Computed values

Crystal	Symmetry	Case	Theory	Result
Sr3Sn2N2	I4/mmm, tetragonal	119Sn Mössbauer spectrum	r²SCAN	Sn Mössbauer isomer shift with respect to CaSnO3 or SnO2 2.02 mm/s; quadrupole splitting (QS) at the Sn site 1.53 mm/s; electric field gradient Vzz at Sn -18.5 ×10²¹ V/m²; Sn quadrupolar asymmetry parameter ηQ 0.00
Bi2CuSnSe5	Cmc2_1, orthorhombic	119Sn Mössbauer spectrum	r2SCAN+rVV10	Sn Mössbauer isomer shift with respect to CaSnO3 or SnO2 2.82 mm/s; quadrupole splitting (QS) at the Sn site -0.28 mm/s; electric field gradient Vzz at Sn 3.31 ×10²¹ V/m²; Sn quadrupolar asymmetry parameter ηQ 0.19
tin ditelluride (SnTe2)	R-3m, rhombohedral	119Sn Mössbauer spectrum	r2SCAN+rVV10	Sn Mössbauer isomer shift with respect to CaSnO3 or SnO2 1.98 mm/s; quadrupole splitting (QS) at the Sn site -0.12 mm/s; electric field gradient Vzz at Sn 1.49 ×10²¹ V/m²; Sn quadrupolar asymmetry parameter ηQ 0.00
AgAuSn	R-3m, rhombohedral	119Sn Mössbauer spectrum	r²SCAN	Sn Mössbauer isomer shift with respect to CaSnO3 or SnO2 2.46 mm/s; quadrupole splitting (QS) at the Sn site 0.04 mm/s
CsSn2(AsO4)3	R-3c	119Sn Mössbauer spectrum	r²SCAN	Sn Mössbauer isomer shift with respect to CaSnO3 or SnO2 -0.22 mm/s; quadrupole splitting (QS) at the Sn site 0.17 mm/s; electric field gradient Vzz at Sn -2.02 ×10²¹ V/m²; Sn quadrupolar asymmetry parameter ηQ 0.00
Nb2CuSn	P4/mmm, tetragonal	119Sn Mössbauer spectrum	r²SCAN	Sn Mössbauer isomer shift with respect to CaSnO3 or SnO2 1.46 mm/s; quadrupole splitting (QS) at the Sn site 1.08 mm/s; electric field gradient Vzz at Sn -13.0 ×10²¹ V/m²; Sn quadrupolar asymmetry parameter ηQ 0.00
Ca2Rh5Ga2Sn	P4/mbm, tetragonal	119Sn Mössbauer spectrum	r²SCAN	Sn Mössbauer isomer shift with respect to CaSnO3 or SnO2 1.40 mm/s; quadrupole splitting (QS) at the Sn site -0.89 mm/s; electric field gradient Vzz at Sn 10.8 ×10²¹ V/m²; Sn quadrupolar asymmetry parameter ηQ 0.00
Hf2Sn	Cmmm, orthorhombic	119Sn Mössbauer spectrum	r²SCAN	Sn Mössbauer isomer shift with respect to CaSnO3 or SnO2 1.55 mm/s; quadrupole splitting (QS) at the Sn site -0.54 mm/s; electric field gradient Vzz at Sn 5.73 ×10²¹ V/m²; Sn quadrupolar asymmetry parameter ηQ 0.90
Au3GaSn	C2/m, monoclinic	119Sn Mössbauer spectrum	r²SCAN	Sn Mössbauer isomer shift with respect to CaSnO3 or SnO2 2.30 mm/s; quadrupole splitting (QS) at the Sn site 0.67 mm/s; electric field gradient Vzz at Sn -7.87 ×10²¹ V/m²; Sn quadrupolar asymmetry parameter ηQ 0.43
SnNb2F11	Ibam, orthorhombic	119Sn Mössbauer spectrum	r²SCAN	Sn Mössbauer isomer shift with respect to CaSnO3 or SnO2 4.77 mm/s; quadrupole splitting (QS) at the Sn site 0.12 mm/s; electric field gradient Vzz at Sn -1.39 ×10²¹ V/m²; Sn quadrupolar asymmetry parameter ηQ 0.18
HgSnTeO6	P-31c	119Sn Mössbauer spectrum	r²SCAN	Sn Mössbauer isomer shift with respect to CaSnO3 or SnO2 0.15 mm/s; quadrupole splitting (QS) at the Sn site -0.60 mm/s; electric field gradient Vzz at Sn 7.26 ×10²¹ V/m²; Sn quadrupolar asymmetry parameter ηQ 0.00
Hf5SnSb2	I4/mcm	119Sn Mössbauer spectrum	r²SCAN	Sn Mössbauer isomer shift with respect to CaSnO3 or SnO2 1.58 mm/s; quadrupole splitting (QS) at the Sn site -1.05 mm/s; electric field gradient Vzz at Sn 12.7 ×10²¹ V/m²; Sn quadrupolar asymmetry parameter ηQ 0.00
La5Al5Sn	P-6m2, hexagonal	119Sn Mössbauer spectrum	r²SCAN	Sn Mössbauer isomer shift with respect to CaSnO3 or SnO2 1.94 mm/s; quadrupole splitting (QS) at the Sn site -0.26 mm/s; electric field gradient Vzz at Sn 3.11 ×10²¹ V/m²; Sn quadrupolar asymmetry parameter ηQ 0.00
Ga2Sn	I4/mmm, tetragonal	119Sn Mössbauer spectrum	r²SCAN	Sn Mössbauer isomer shift with respect to CaSnO3 or SnO2 2.80 mm/s; quadrupole splitting (QS) at the Sn site 0.11 mm/s; electric field gradient Vzz at Sn -1.29 ×10²¹ V/m²; Sn quadrupolar asymmetry parameter ηQ 0.00
Cu2InSnS4	I-42m, tetragonal	119Sn Mössbauer spectrum	r²SCAN	Sn Mössbauer isomer shift with respect to CaSnO3 or SnO2 3.05 mm/s; quadrupole splitting (QS) at the Sn site -0.14 mm/s; electric field gradient Vzz at Sn 1.68 ×10²¹ V/m²; Sn quadrupolar asymmetry parameter ηQ 0.00
Sc10Sn3Te3	P-62m, hexagonal	119Sn Mössbauer spectrum	r²SCAN	Sn Mössbauer isomer shift with respect to CaSnO3 or SnO2 1.76 mm/s; quadrupole splitting (QS) at the Sn site -0.76 mm/s; electric field gradient Vzz at Sn 8.91 ×10²¹ V/m²; Sn quadrupolar asymmetry parameter ηQ 0.41
ScRh3Sn2	P-3m1, trigonal	119Sn Mössbauer spectrum	r²SCAN	Sn Mössbauer isomer shift with respect to CaSnO3 or SnO2 1.36 mm/s; quadrupole splitting (QS) at the Sn site -0.53 mm/s; electric field gradient Vzz at Sn 6.34 ×10²¹ V/m²; Sn quadrupolar asymmetry parameter ηQ 0.00
Cs3Sn2I5Cl2	I4/mmm, tetragonal	119Sn Mössbauer spectrum	r2SCAN+rVV10	Sn Mössbauer isomer shift with respect to CaSnO3 or SnO2 3.89 mm/s; quadrupole splitting (QS) at the Sn site 0.01 mm/s; electric field gradient Vzz at Sn -0.169 ×10²¹ V/m²; Sn quadrupolar asymmetry parameter ηQ 0.00
BaMgPdSn2	I-4m2	119Sn Mössbauer spectrum	r²SCAN	Sn Mössbauer isomer shift with respect to CaSnO3 or SnO2 1.95 mm/s; quadrupole splitting (QS) at the Sn site 1.15 mm/s; electric field gradient Vzz at Sn -12.7 ×10²¹ V/m²; Sn quadrupolar asymmetry parameter ηQ 0.74
LiRhSnO4	Imma, orthorhombic	119Sn Mössbauer spectrum	r²SCAN	Sn Mössbauer isomer shift with respect to CaSnO3 or SnO2 0.50 mm/s; quadrupole splitting (QS) at the Sn site 0.76 mm/s; electric field gradient Vzz at Sn -8.63 ×10²¹ V/m²; Sn quadrupolar asymmetry parameter ηQ 0.58
Sr2SnBiAs	P2_1/m, monoclinic	119Sn Mössbauer spectrum	r2SCAN+rVV10	Sn Mössbauer isomer shift with respect to CaSnO3 or SnO2 2.21 mm/s; quadrupole splitting (QS) at the Sn site 0.99 mm/s; electric field gradient Vzz at Sn -11.9 ×10²¹ V/m²; Sn quadrupolar asymmetry parameter ηQ 0.23
Pd8Au2Sn	C2/m	119Sn Mössbauer spectrum	r²SCAN	Sn Mössbauer isomer shift with respect to CaSnO3 or SnO2 1.42 mm/s; quadrupole splitting (QS) at the Sn site -0.22 mm/s; electric field gradient Vzz at Sn 2.62 ×10²¹ V/m²; Sn quadrupolar asymmetry parameter ηQ 0.39
In8Ga2Sn	C2/m	119Sn Mössbauer spectrum	r²SCAN	Sn Mössbauer isomer shift with respect to CaSnO3 or SnO2 2.89 mm/s; quadrupole splitting (QS) at the Sn site 0.53 mm/s; electric field gradient Vzz at Sn -6.26 ×10²¹ V/m²; Sn quadrupolar asymmetry parameter ηQ 0.28
MgFeSnF6	C2, monoclinic	119Sn Mössbauer spectrum	r²SCAN	Sn Mössbauer isomer shift with respect to CaSnO3 or SnO2 4.50 mm/s; quadrupole splitting (QS) at the Sn site -0.12 mm/s; electric field gradient Vzz at Sn 1.46 ×10²¹ V/m²; Sn quadrupolar asymmetry parameter ηQ 0.38
kesterite CZTSe	I-4, tetragonal	119Sn Mössbauer spectrum	r²SCAN	Sn Mössbauer isomer shift with respect to CaSnO3 or SnO2 1.92 mm/s; quadrupole splitting (QS) at the Sn site 0.04 mm/s; electric field gradient Vzz at Sn -0.52 ×10²¹ V/m²; Sn quadrupolar asymmetry parameter ηQ 0.00
Ca8PdSn2	C2/m, monoclinic	119Sn Mössbauer spectrum	r²SCAN	Sn Mössbauer isomer shift with respect to CaSnO3 or SnO2 1.83 mm/s; quadrupole splitting (QS) at the Sn site -0.49 mm/s; electric field gradient Vzz at Sn 5.21 ×10²¹ V/m²; Sn quadrupolar asymmetry parameter ηQ 0.89
Pt9CuSn2	P4/mmm	119Sn Mössbauer spectrum	r²SCAN	Sn Mössbauer isomer shift with respect to CaSnO3 or SnO2 1.38 mm/s; quadrupole splitting (QS) at the Sn site -0.04 mm/s; electric field gradient Vzz at Sn 0.48 ×10²¹ V/m²; Sn quadrupolar asymmetry parameter ηQ 0.00
NaInSn2Br8	P2/m, monoclinic	119Sn Mössbauer spectrum	r2SCAN+rVV10	Sn Mössbauer isomer shift with respect to CaSnO3 or SnO2 4.12 mm/s; quadrupole splitting (QS) at the Sn site 0.34 mm/s; electric field gradient Vzz at Sn -3.79 ×10²¹ V/m²; Sn quadrupolar asymmetry parameter ηQ 0.65
Tl3YSn2Se6	C2/m, monoclinic	119Sn Mössbauer spectrum	r2SCAN+rVV10	Sn Mössbauer isomer shift with respect to CaSnO3 or SnO2 2.69 mm/s; quadrupole splitting (QS) at the Sn site -0.02 mm/s; electric field gradient Vzz at Sn 0.199 ×10²¹ V/m²; Sn quadrupolar asymmetry parameter ηQ 0.24
cubic YSn3	-	119Sn Mössbauer spectrum	r²SCAN	Sn Mössbauer isomer shift with respect to CaSnO3 or SnO2 2.48 mm/s; quadrupole splitting (QS) at the Sn site -1.31 mm/s; electric field gradient Vzz at Sn 15.8 ×10²¹ V/m²; Sn quadrupolar asymmetry parameter ηQ 0.00
Ti5Mn4Sn	P4/mmm, tetragonal	119Sn Mössbauer spectrum	r²SCAN	Sn Mössbauer isomer shift with respect to CaSnO3 or SnO2 1.74 mm/s; quadrupole splitting (QS) at the Sn site 0.66 mm/s; electric field gradient Vzz at Sn -7.90 ×10²¹ V/m²; Sn quadrupolar asymmetry parameter ηQ 0.00
SnAs3Te6	P2_1/m, monoclinic	119Sn Mössbauer spectrum	r2SCAN+rVV10	Sn Mössbauer isomer shift with respect to CaSnO3 or SnO2 2.68 mm/s; quadrupole splitting (QS) at the Sn site -0.32 mm/s; electric field gradient Vzz at Sn 3.81 ×10²¹ V/m²; Sn quadrupolar asymmetry parameter ηQ 0.16